Compound & Symmetry & Case & Functional & Remark & Result \\
\hline
extra Rh atom in OSG (SiCOH) with a methyl group on every Si & - & charge -1, Fermi level at mid-gap, mean over cells' lowest sites & r2SCAN meta-GGA & not checked against measurements; the glass is a bond-switching model & insertion energy relative to bulk Rh 4.50 eV; insertion energy relative to an isolated Rh atom -0.91 eV \\
gaseous MnBr(CO)5⁺ & - & doublet, cation of: bromopentacarbonylmanganese & ωB97M-V//ωB97X-D3(BJ) & a ground state's spin is unsure & electronic energy of the sextet relative to the doublet 0.06 eV \\
surface dissociation step AlH$_{3}$Cl* + * → AlH$_{2}$Cl* + H* on Al/Ni-terminated NiAl(110) & - & - & rev-vdW-DF2 & - & transition-state Al–H bond length for the bond being broken 2.40 Å; ν$_{imag}$ of the transition state (magnitude, slab frozen) 332 cm^-1; net adsorbate charge at the transition state from Bader analysis -0.40 e; change in forward activation energy on including zero-point energy -0.05 eV \\
Cu & Fm$\bar{3}$m & interstitial-substitutional C-F pair (F on the Cu site), 108-site supercell, 3.57 Å apart, sharing 1 host neighbour, C beside 6 Cu & PBEsol on rescaled r2SCAN geometries & not checked against measurements & pair binding energy (positive when binding is favorable) 0.027 eV \\
Si nitride Si-N scission by HF (Si(NH$_{2}$)$_{2}$(OH)-NHSiH$_{3}$ cluster, aqueous phase) & - & 3 further explicit waters, etchant at 1 mol/L, associative path & r2SCAN-D4/SMD//B3LYP-D4 & this method missed its lab check & Gibbs energy change ΔG for forming the prereaction complex from the separated reactants at 25 °C -12.0 kJ/mol; Gibbs free energy change at 25 °C from the separated reactants to transition state 1 (Si-O bond-forming step) 14.7 kJ/mol; ΔG of the first intermediate (adduct) vs. separated reactants at 25 °C -8.8 kJ/mol; G$_{rel}$ of intermediate 2 (adduct, 25 °C, reference: reactants at infinite separation) -15.5 kJ/mol; Gibbs energy ΔG of transition state 3 (involving 3 hydrogen transfers) at 25 °C referenced to the reactants at infinite separation -6.2 kJ/mol; Gibbs free energy change for forming the third intermediate (adduct) from the isolated reactants at 25 °C -55.9 kJ/mol \\
gas-phase reaction ScMe3 + H2O → ScMe2(OH) + CH4 & - & - & PBE0-D3(BJ) & - & absolute wavenumber of the transition state's imaginary normal mode 478 cm^-1; length of the O-H bond being cleaved at the first-order saddle point 1.095 Å; length of the Sc-C bond being cleaved at the first-order saddle point 2.287 Å; internuclear distance of the partially formed C-H bond in the activated complex 1.643 Å; internuclear distance of the partially formed Sc-O bond in the activated complex 2.108 Å \\
SiH3CH2CHCH2 adsorbed on Si-terminated IrSi(011) (axes b < a < c) & - & - & rev-vdW-DF2 & a pose with a barely broken bond is lower; some starts fell apart, so it may be short-lived & change in zero-point vibrational energy (ZPVE) upon adsorption 0.03 eV; q$_{ads}$ (Bader) -0.69 e; ΔΦ (after minus before adsorption) at one adsorbate per 1.57 nm² -0.14 eV; highest harmonic vibrational frequency of the adsorbate 2990 cm^-1 \\
C40 VSi$_{2}$(0001)/Cl/C40 VSi$_{2}$(0001) junction with 7 Cl atoms/nm² & - & listed from the bottom up, close-packed rows parallel & PBEsol + Landauer transport & the same calculation in r2SCAN missed its lab check on sharp joins of pure metals; an idealized interface; its magnetic state is unsure & spin-up areal resistance 20.7 fΩ m²; spin-resolved specific resistance (spin down) 19.1 fΩ m² \\
otherwise H-covered Si(001)-2×1 & - & reaction SiH2Cl2(g) → SiH2Cl* + Cl* (dissociative adsorption; SiH2Cl goes to the C atom and Cl to the Si atom) at the two atoms of one dimer (bare Si and bare C), 2.36 nm² cell & transition-state theory on ωB97M-V//r2SCAN+rVV10 with a CCSD(T) cluster correction & r2SCAN+rVV10 missed its lab check on barriers & decadic logarithm of the rate per available site in 1/s, from the gas phase over the barrier, at 1 Torr and 400 °C 2.9; decadic logarithm of the rate per available site in 1/s, from the gas phase over the barrier, at 1 Torr and 600 °C 2.7; decadic logarithm of the rate per available site in 1/s, from the gas phase over the barrier, at 1 Torr and 800 °C 2.5; decadic logarithm of the rate per available site in 1/s, from the gas phase over the barrier, at 1 Torr and 1000 °C 2.5; common logarithm of the rate constant in s⁻¹ for the adsorbed reactant to cross the barrier at 400 °C 10.6; common logarithm of the rate constant in s⁻¹ for the adsorbed reactant to cross the barrier at 600 °C 10.9 \\
amorphous phase of Zr$_{2}$Al$_{2}$O$_{7}$ & - & one H2O molecule, at one cell's lowest site, centred 1.09 Å from the nearest atom of the undisturbed glass, closest contact H to O 1.35 Å & r2SCAN on r2SCAN+rVV10 geometries & not checked against measurements; a learned potential made the glass; bonds of the glass change; for the intact gas, which may also react with the glass & binding energy of the dissolved species in the host (free gas as zero, negative if bound) 0.17 eV \\
beta-Si$_{3}$N$_{4}$ (0001) surface bearing 6.0 NH$_{2}$ and 6.0 NH per nm² & - & etch step (*N)2(*NH)SiF + FNO(g) → (*N)2SiF2 + *NH(NO) (FNO breaking the Si-N back bond (to *NH)), 1.50 nm² cell & transition-state theory on r2SCAN+rVV10 & this method missed its lab check on barriers; a lower path may exist & log10 of the rate in s⁻¹ at which a free site reacts over the barrier with the gas at 1 Torr, 25 °C -18.6; log10 of the rate in s⁻¹ at which a free site reacts over the barrier with the gas at 1 Torr, 250 °C -10.6; log10 of the rate in s⁻¹ at which a free site reacts over the barrier with the gas at 1 Torr, 600 °C -6.2; lg(k/s⁻¹) at 25 °C, reactant already adsorbed -12.9; lg(k/s⁻¹) at 250 °C, reactant already adsorbed -2.7; lg(k/s⁻¹) at 600 °C, reactant already adsorbed 2.7 \\
SrZnSi & P63/mmc & r2SCAN structure & r2SCAN meta-GGA & - & ρ₀λ product along a (constant mean free path approximation) 55.9 ×10⁻¹⁶ Ω m²; ρ₀λ product along c (constant mean free path approximation) 174 ×10⁻¹⁶ Ω m²; ρ·λ (constant-MFP model, with ρ taken as 3/Tr σ) 72.2 ×10⁻¹⁶ Ω m² \\